Calculated properties

Within GFN1-xTB (tight binding), HfTi3O8 [No. 12] (+1.2% (001) biaxial strain) is found to have an energy relative to the unstrained cell of 2.069 meV/atom and a mean in-plane stress, positive in tension of 2.866 GPa. Within PET-OMat-S (machine-learned potential), FePtPd6 [No. 63] is found to have a lowest optical phonon at the zone centre (negative if imaginary) of 60.91 cm⁻¹. CaSrZr2O6 [No. 38] was studied in MACE-MPA-0 (machine-learned potential), where its volume equals 14.9 Å³/atom. Within LDA, CdHgZn2S4 [No. 156] (+2% (10-10) biaxial strain) is found to have a lowest optical phonon at the zone centre (negative if imaginary) of 31.32 cm⁻¹. Within RPBE, YPt5 [No. 191] is found to have a calculated band gap of 0.00 eV. Mn2CoNi5 [No. 47] was studied in PET-OMat-S (machine-learned potential), where its formation energy equals -0.09 eV/atom.